{"formula": "Co₄AgCu", "sg": "Amm2", "xc": "DFT-PBEsol", "bulk elastic modulus [GPa]": 189}
{"formula": "LaNbP₂", "sg": "R3̄m", "xc": "DFT-PBEsol", "bulk elastic modulus [GPa]": 123}
{"formula": "Cd₂HfZrN₄", "sg": "Imma", "case": "Imma order with 62% unlike pairs", "xc": "PET-OMAD-S (machine-learned potential)", "bulk elastic modulus [GPa]": 198}
{"formula": "Al₅N₄P", "sg": "I4̄m2", "xc": "MACE-MPA-0 (machine-learned potential)", "bulk elastic modulus [GPa]": 163}
{"formula": "IrCo3Ru", "sg": "R3m", "xc": "SevenNet-l3i5 (machine-learned potential)", "bulk elastic modulus [GPa]": 238}
{"formula": "BaIrRhP₂", "sg": "I4̄m2", "xc": "DFT-PBEsol", "bulk elastic modulus [GPa]": 106}
{"formula": "CrNi₆Bi", "sg": "P4/mmm", "xc": "MACE-MPA-0 (machine-learned potential)", "bulk elastic modulus [GPa]": 166}
{"formula": "ZrMo₂S₈", "sg": "P3̄m1", "xc": "PET-OMAD-S+D3(BJ) (machine-learned potential)", "remark": "doubtful: the cell is unstable against strain in DFT", "bulk elastic modulus [GPa]": 33}
{"formula": "ScNi₂Al₅", "sg": "Immm", "xc": "MACE-MPA-0 (machine-learned potential)", "bulk elastic modulus [GPa]": 99}
{"formula": "PtCuSn₆", "sg": "R3̄", "xc": "PET-OMAD-S (machine-learned potential)", "bulk elastic modulus [GPa]": 67}
{"formula": "TiWIr₆", "sg": "P6̄m2", "xc": "DFT-r2SCAN", "bulk elastic modulus [GPa]": 350}
{"formula": "NiAgCu₅", "sg": "R3m", "xc": "EAM (force field)", "bulk elastic modulus [GPa]": 121}
{"formula": "Nb8Pb", "sg": "I4/mmm", "xc": "DFT-PBEsol", "bulk elastic modulus [GPa]": 166}
{"formula": "HfIrNiSi₂", "sg": "Cccm", "xc": "SevenNet-l3i5 (machine-learned potential)", "bulk elastic modulus [GPa]": 198}
{"formula": "ScInGaAlSe₆", "sg": "R3", "xc": "DFT-r2SCAN", "bulk elastic modulus [GPa]": 46}
{"formula": "SrIr2SiGe", "sg": "I4mm", "xc": "DFT-PBEsol", "bulk elastic modulus [GPa]": 118}
{"formula": "L12 ZrIr3", "sg": "Pm-3m", "case": "at 2 GPa", "xc": "BEEF-vdW", "bulk elastic modulus [GPa]": 267}
{"formula": "TiRhCoCu", "sg": "F4̄3m", "xc": "MACE-MPA-0 (machine-learned potential)", "bulk elastic modulus [GPa]": 188}
{"formula": "V₂Pd₃Pt₃", "sg": "Fmmm", "xc": "MACE-MPA-0 (machine-learned potential)", "bulk elastic modulus [GPa]": 213}
{"formula": "inverse Heusler Mn₂FeGa", "sg": "F4̄3m", "xc": "DFT-r2SCAN", "remark": "doubtful", "bulk elastic modulus [GPa]": 79}
{"formula": "TaW₆", "sg": "C2/m", "xc": "MACE-MPA-0 (machine-learned potential)", "bulk elastic modulus [GPa]": 354}
{"formula": "PdS₂Br₆", "sg": "P1̄", "case": "on the lattice of PdSe2Br6", "xc": "r2SCAN+D3(BJ)", "bulk elastic modulus [GPa]": 8}
{"formula": "HgZnSe2", "sg": "P63mc", "xc": "DFT (LDA)", "bulk elastic modulus [GPa]": 62}
{"formula": "YScN₂", "sg": "C2", "xc": "MACE-MPA-0+D3(BJ) (machine-learned potential)", "bulk elastic modulus [GPa]": 195}